{"compound": "Ca₃Pd₂As₄", "space_group": "C2/m, monoclinic", "system": "neutral v_{As} (next to 2 As and 1 Pd), 36-atom cell", "method": "r²SCAN+SOC", "density of states within about 0.4 eV of the Fermi energy [states/eV per atom]": 0.317}
{"compound": "MgSe₂", "space_group": "R3̄m, rhombohedral", "system": "neutral v_{Mg}, 24-atom cell", "method": "r²SCAN", "remark": "doubtful: the cell's symmetry or starting geometry may have kept it from a lower structure", "average outward relaxation of the first-neighbor shell around the defect [angstrom]": -0.071, "greatest distance moved by any host atom [angstrom]": 0.073}
{"compound": "(010) CaY₂Te₃ surface", "space_group": "Immm, orthorhombic", "system": "6.1 Å film", "method": "mBEEF", "remark": "doubtful: it includes the strain energy of another functional's geometry", "surface energy [J/m^2]": 0.27}
{"compound": "Pb₃SnS₄", "space_group": "P2₁/m, monoclinic", "system": "neutral v_{Sn}, 32-atom cell", "method": "r²SCAN", "average outward relaxation of the first-neighbor shell around the defect [angstrom]": 0.052, "greatest distance moved by any host atom [angstrom]": 0.518}